Computed values

monoclinic HgZnSe₂ (Cm) by r2SCAN -> reciprocal of the direction-averaged inverse hole effective mass 0.111 m₀
triclinic TiAlBrCl₅ (P1) by PBEsol -> magnetic moment per atom 0.12 μB per atom
trigonal Ca₃Pt₂In₃ (P31m), point defect Pd_Pt, 1 of 6 replaced by LDA -> density of electronic states g(E) within roughly 0.4 eV on either side of the Fermi level 0.556 states/eV per atom
hexagonal Li₂Ba₂PSb(112̄0) slab (P6̄m2), 4.7 Å thick by HSE06 -> mean distance to the closest neighbouring atom 2.708 angstrom, film thickness t from the outermost nuclear positions 2.573 angstrom, minimum nearest-neighbour distance 2.424 angstrom
tetragonal Ba₃Mg₂(101) slab (P4/mmm), 8.4 Å thick by r2SCAN -> mean distance to the closest neighbouring atom 3.666 angstrom, film thickness t from the outermost nuclear positions 7.825 angstrom, minimum nearest-neighbour distance 3.194 angstrom
trigonal NbTi₂C₃ (P3̄m1) by PBEsol+DMFT -> maximum dynamically screened moment of a d shell in the paramagnetic state 0.044 μB, largest unscreened (instantaneous) d-shell local moment 1.644 μB
tetragonal LaInOSe₂(100) slab (P4/nmm), 8.2 Å thick by HSE06 -> calculated Eg (direct) 2.399 eV
CsCl-type RuSi (Pm3̄m), point defect In_Si, 1 of 16 replaced by HSE06 -> density of electronic states g(E) within roughly 0.4 eV on either side of the Fermi level 0.102 states/eV per atom
AuBe5-type UNi₅, point defect Cu_Ni (16-fold site), 1 of 20 replaced by PBEsol (remark: doubtful: the moment doesn't fit the electron count, so bands are partly filled on this k-mesh) -> total spin moment per cell 0.851 μB, maximum local spin moment 0.380 μB
trigonal RaCd₂Sb₂(112̄0) slab (P3̄m1), 12.0 Å thick by r2SCAN+SOC (remark: doubtful: it includes the strain energy of another functional's geometry) -> surface formation energy 0.44 J/m²
monoclinic Hf₃TiGa₂Si₄ (Cm) by PBEsol -> formation energy per atom -0.63 eV per atom
orthorhombic Ni₃Cu (Cmmm), point defect V_Ni⁰ (next to 4 Cu and 8 Ni), 32-atom cell, Ni-rich growth conditions by SOGGA (remark: doubtful: it includes the strain energy of another functional's geometry) -> formation energy 1.68 eV
rhombohedral Cs₄KH₅(112̄0) slab (R3̄m), 6.5 Å thick by PBEsol -> surface formation energy 0.24 J/m²
CuAl2-type Ta₂Ni (I4/mcm), point defect Ti_Ni, 1 of 8 replaced by r2SCAN -> substitutional energy 1.97 eV
orthorhombic LaPdGe₂(001) slab (Cmcm), 8.8 Å thick by HSE06 -> workfunction 3.85 eV
tetragonal Ba₂F₂BrI (P4mm), point defect S_Br, 1 of 4 replaced by PBEsol -> substitutional energy 2.86 eV